## ordered Ta0.5Nb0.5N (space group P-6m2)
PBEsol results
remark: doubtful
density of states within about 0.2 eV of the Fermi level: 0.069 states/eV per atom

## Pt1 S2 (space group Pnnm)
revPBE results
density of states within about 0.2 eV of the Fermi level: 0.478 states/eV per atom

## Pt1 Sn3 Te8(10-10) slab (space group P-3m1), 11.1 Å thick film
r2SCAN results
density of states within about 0.2 eV of the Fermi level: 0.568 states/eV per atom

## Ag1 Cu1 Hf4 (space group C2/m)
PBEsol results
density of states within about 0.2 eV of the Fermi level: 0.483 states/eV per atom

## theta-TaN(11-20) slab, 8.8 Å thick film
rev-vdW-DF2 results
density of states within about 0.2 eV of the Fermi level: 0.507 states/eV per atom

## Nb1 S1 Se1 (space group P-3m1)
PBE results
density of states within about 0.2 eV of the Fermi level: 0.885 states/eV per atom

## Bi1 Lu1 Sb1 Sc1 (space group R3m)
LDA results
density of states within about 0.2 eV of the Fermi level: 0.183 states/eV per atom
mean Fermi velocity: 6.587 10⁵ m/s

## Al4 Co1(10-11) slab (space group R-3m), 9.8 Å thick film
PW91 results
density of states within about 0.2 eV of the Fermi level: 0.603 states/eV per atom
spin polarisation near the Fermi level: -6.55 %
largest spin moment on one atom: 0.799 μB

## rocksalt YAs(001) slab (space group Fm-3m), 5.7 Å thick film
PBEsol results
density of states within about 0.2 eV of the Fermi level: 0.047 states/eV per atom

## C6 Hf1 Nb3 Ti2(100) slab (space group C2/m), 19.9 Å thick film
AM05 results
density of states within about 0.2 eV of the Fermi level: 0.259 states/eV per atom

## Na3As-type Rb3As (space group P63/mmc)
PBE results
remark: doubtful
density of states within about 0.2 eV of the Fermi level: 0.094 states/eV per atom

## NiAs-type PtSn(11-20) slab, 4.1 Å thick film
PBEsol results
density of states within about 0.2 eV of the Fermi level: 0.545 states/eV per atom

## SiC (space group P63/mmc), (10-10) surface, 12.4 Å film
r2SCAN+D3(BJ) results
density of states within about 0.2 eV of the Fermi level: 0.345 states/eV per atom

## Ag1 Li1 Mg2(110) slab (space group Fm-3m), 11.8 Å thick film
PBEsol results
density of states within about 0.2 eV of the Fermi level: 0.470 states/eV per atom

## Ce1 Cu2 Ge2(100) slab (space group I4/mmm), 4.2 Å thick film
PBEsol results
density of states within about 0.2 eV of the Fermi level: 1.864 states/eV per atom
spin polarisation near the Fermi level: 79.94 %
largest spin moment on one atom: 0.798 μB

## Mo2 Ta3(010) slab (space group Fmmm), 9.2 Å thick film
PBEsol results
density of states within about 0.2 eV of the Fermi level: 0.942 states/eV per atom

## Ni2Ge (space group P63/mmc), (11-20) surface, 4.0 Å film
PBEsol results
density of states within about 0.2 eV of the Fermi level: 1.064 states/eV per atom

## lacunar spinel GaNb4Se8(001) slab, 15.5 Å thick film
LDA results
density of states within about 0.2 eV of the Fermi level: 0.390 states/eV per atom

## Co1 Os1 Sb4(110) slab (space group P2/m), 8.5 Å thick film
PBEsol results
density of states within about 0.2 eV of the Fermi level: 0.663 states/eV per atom

## ordered TiGe0.5Si1.5(100) slab (space group C2), 4.2 Å thick film
r2SCAN results
density of states within about 0.2 eV of the Fermi level: 0.521 states/eV per atom

## TiSi2-type TiGe2
rev-vdW-DF2 results
density of states within about 0.2 eV of the Fermi level: 0.357 states/eV per atom

## Hf1 N3 Ti1 Zr1(010) slab (space group Imm2), 6.7 Å thick film
PBE results
density of states within about 0.2 eV of the Fermi level: 0.387 states/eV per atom

## Nb1 O1 (space group Pm-3m)
r2SCAN results
density of states within about 0.2 eV of the Fermi level: 0.333 states/eV per atom

## In(10-11) slab (space group R-3m), 8.6 Å thick film
PBE results
density of states within about 0.2 eV of the Fermi level: 0.497 states/eV per atom

## Cu1 Pt1 Sn2(010) slab (space group Pnnm), 7.1 Å thick film
PBE results
density of states within about 0.2 eV of the Fermi level: 0.506 states/eV per atom

## B11 TiAg (space group P4/nmm)
PBEsol results
density of states within about 0.2 eV of the Fermi level: 0.464 states/eV per atom
mean Fermi velocity: 3.942 10⁵ m/s

## C49 TiSi2(001) slab, 7.2 Å thick film
PBE results
density of states within about 0.2 eV of the Fermi level: 0.458 states/eV per atom

## delta-WN (space group P-6m2)
r2SCAN results
density of states within about 0.2 eV of the Fermi level: 0.494 states/eV per atom
mean Fermi velocity: 7.362 10⁵ m/s

## CrB-type NiB(001) slab, 5.9 Å thick film
PBEsol results
density of states within about 0.2 eV of the Fermi level: 0.321 states/eV per atom

## Hf1 N3 Nb1 Zr1 (space group I4mm)
PW91 results
density of states within about 0.2 eV of the Fermi level: 0.359 states/eV per atom

## Ag1 Co1 V1(100) slab (space group Imm2), 5.9 Å thick film
PBE results
remark: doubtful
density of states within about 0.2 eV of the Fermi level: 1.526 states/eV per atom

## Ge2 Hf3(100) slab (space group P4/mbm), 10.7 Å thick film
PBEsol results
density of states within about 0.2 eV of the Fermi level: 0.867 states/eV per atom